pristine (101̄0) surface of wurtzite ZnO, ordered monolayer of the sulfonic acid C8H18O3S (R-SO3H → RSO3* + H*, R = octyl, H* on a surface anion), Γ = 3.98 molecules nm⁻², 2/cell / rev-vdW-DF2 / tail gauche bond count: 0 per cell / average number of bonds anchoring the adsorbate to the surface: 1.5 per molecule / mean bonding distance between oxygen in the molecule and zinc in the surface: 1.99 Å
bare RuAl(110), ordered monolayer of the thiol C11H24OS (R-SH → RS* + ½ H2, R = 11-hydroxyundecyl), 3.19 molecules per nm², 2 per cell / rev-vdW-DF2 (remark: r2SCAN+rVV10's magnetism here may be an artefact) / tail gauche bond count: 0 per cell / average number of bonds anchoring the adsorbate to the surface: 2.5 per molecule / mean bonding distance between sulfur in the molecule and ruthenium in the surface: 2.34 Å / bond length between the molecule's anchoring S atom and the substrate Al: 2.71 Å